Simulation summary

* CaZn$_{2}$Si$_{2}$ (I4/mmm, tetragonal), same cell size and shape as CaAu$_{2}$Si$_{2}$: HSE06 density of states within about 0.2 eV of the Fermi energy 0.134 states/eV per atom